Calculated properties

crystal; space group; system; method; remark; result
second transition state in the aqueous oxidation of the Si-Si bond of SiH3-SiH3 (a cluster model of silicon) by H2O2 with NH3; -; "3 further explicit waters, etchant at 1 mol/L, its parts already together, multistep oxidation; at this point: Si-O forms, Si-Si breaks and O-O breaks"; ωB97M-V/SMD//B3LYP-D4; -; "WBI of the Si–Si bond to the leaving group 0.73; IAO partial charge of the central Si 0.64 e; intrinsic atomic orbital (IAO) charge of the departing silicon 0.33 e"
GaAs (gallium arsenide); F-43m; "non-dissociated 60° dislocation, Burgers vector 1/2⟨110⟩, line along ⟨110⟩, glide plane (111), core structure: Ga core: glide set, with a 5/7 ring and a single period; As core: glide set, with a 5/7 ring and its core atoms paired along the line, dipole array with cores 20 Å apart"; HSE06 on r2SCAN geometries; not checked against measurements; mean line energy of the As and Ga cores, including core and elastic contributions 0.983 eV/Å